Simulation summary

Calculations on 2H-WSe2 (P63/mmc) substitutionally doped with carbon to 6.7×10²⁰ cm⁻³ (2.08% of the selenium sites) (bulk layered crystal, periodic array of neutral dopants, at the undoped r2SCAN+rVV10 lattice, no spin-orbit coupling) with r2SCAN on r2SCAN+rVV10 geometries (remark: not checked against measurements) yield an unfolded valence-band group velocity relative to the undoped host at the one-hole-per-dopant Fermi level of 0.70, a retained spectral weight of the unfolded valence band at the energy corresponding to one hole per dopant of 81 %, a share of the band on C in the valence band at the level that one hole per dopant would reach of 1.4 % and an undoped valence-band weight on the to-be-substituted atom at EF for a hole density equal to the dopant density of 0.5 %. Calculations on α-Ga2O3 (R-3c) containing 2.6×10²¹ cm⁻³ substitutional Ce on Ga sites (6.25% site fraction) (periodic array of neutral dopants, at the undoped r2SCAN lattice, no spin-orbit coupling) with HSE06 on r2SCAN geometries (remark: not checked against measurements) yield a CB velocity ratio (doped/undoped, corrected for zone folding, at the EF expected for 1 e⁻ per dopant) of 1.01, a Bloch character of the unfolded conduction band at the filling level for one electron per dopant atom of 87 %, a Ce contribution to the conduction band at the energy reached by filling it with one electron per dopant of 1.4 % and a replaced-atom character of the undoped conduction band at the energy corresponding to a filling of one electron per dopant of 3.2 %. Calculations on heavily Mg-doped GaAlAs2 (P-4m2) with 3.12% substitution on the Al sublattice (3.4×10²⁰ cm⁻³) (ordered alloy, periodic array of neutral dopants, at the undoped r2SCAN lattice, no spin-orbit coupling) with LAK on r2SCAN geometries (remark: not checked against measurements) yield a Fermi velocity relative to that of the undoped band, corrected for supercell zone folding of 0.94, a band-unfolding weight on the Fermi surface of 89 %, a Mg contribution to the band at the Fermi level of 0.7 % and a Fermi-surface band character from the original atom on the dopant site, before substitution of 0.3 %. With LAK on r2SCAN geometries, we obtain for ZnSe:Al (F-43m, [Al] = 1.4×10²¹ cm⁻³, 6.25% of the Zn sublattice) (periodic array of neutral dopants, at the undoped r2SCAN lattice, no spin-orbit coupling) (remark: not checked against measurements) a Fermi velocity relative to that of the undoped band, corrected for supercell zone folding of 0.99, a band-unfolding weight on the Fermi surface of 96 %, an Al contribution to the band at the Fermi level of 6.0 % and a Fermi-surface band character from the original atom on the dopant site, before substitution of 3.6 %.